Task: estimate the r²SCAN+rVV10 result for one Xe atom in OSG network (SiCOH) of composition Si27C18O45H54 with 1.5 silicon atoms per CH3 group (at the minimum-energy site of one simulation cell, centre 2.69 Å from the closest atom of the guest-free glass, closest contact Xe···H = 2.98 Å) (remark: not checked against measurements; the glass is a bond-switching model).
Answer: solution energy (from the free gas, negative if bound) -0.21 eV and zero-point correction to the solution energy 0.01 eV

Task: estimate the r²SCAN result for an asymmetric 91° GB with boundary planes (9 -1 2) and (0 1 -5) in WSi2 with the C11b structure (remark: a lower structure may exist).
Answer: radius of the largest interstitial hole, to the nearest nucleus 2.17 Å

Q: What does LAK on r²SCAN geometries give for a Ga atom (bonded to 4 O at 1.78 to 1.86 Å) in a-InGaZnO4 cooled at a rate of 270 × 10¹² K/s (pristine, quenched model 7) (remark: such values missed their lab check; a learned potential made the glass)?
A: The quadrupole coupling C_Q of ⁷¹Ga is -15.1 MHz.

Task: estimate the LAK ΔSCF on r²SCAN geometries result for an O atom (bonded to 2 Hf at 1.91 to 2.03 Å with an angle of 126°; 4.3 Å into the amorphous HfO2 from the electrode's outer plane) in a stack of TiN(001)/a-HfO2/TiN(001) stack (remark: atoms' shifts narrowly missed their lab check; one small model of the interface; the stack has a lower, rebuilt form; the shift's zero is unsure by a few tenths of an eV).
Answer: core-level O 1s binding-energy shift (relative to the mean line 3 to 5.5 Å from the metal in the amorphous HfO2) -0.61 eV

Task: estimate the r²SCAN on r²SCAN+rVV10 geometries result for a surface Al atom (bonded to 5 O; 1.6 Å below the adsorbate-free surface's top heavy atom) beside reacted MoF6 (split into F4Mo (on Al and O) and 2 × F (on Al)) on clean α-Al2O3(0001) slab (surface coverage 0.73 nm⁻²) (remark: other products may be lower).
Answer: Bader charge of Al (ground state) 2.50 e and Bader charge of Al (with the core hole, counting its charge) 2.94 e

Task: estimate the r²SCAN result for fcc Ir symmetric tilt Σ5 (310)/[001] GB with Th solute (1 solute atom per 0.94 nm²) (remark: not checked against measurements).
Answer: free-surface segregation energy from a substitutional site in bulk Ir (negative if bound) (solute at its most stable site on either fracture surface) -5.41 eV

Q: What does r²SCAN+rVV10 give for an F atom (bonded to 3 Mo of the surface) of the adsorbed product of the step WF5* → WF4* + F* (earlier: WF6 dissociates at its bond to F) on bare Mo(110) surface (surface coverage 0.89 nm⁻²) (remark: the product may have lower forms)?
A: The shortest bond length F-Mo (to the surface) is 2.13 Å, the longest bond length F-Mo (to the surface) is 2.30 Å and the height above the adsorbate-free surface's top heavy atom is 1.5 Å.

Q: What does ωB97M-V without VV10//ωB97X-D3(BJ) give for gaseous CClI2 (name: chlorodiiodomethyl radical) (remark: not checked against measurements)?
A: The mean static electronic polarizability is 14.4 Å³.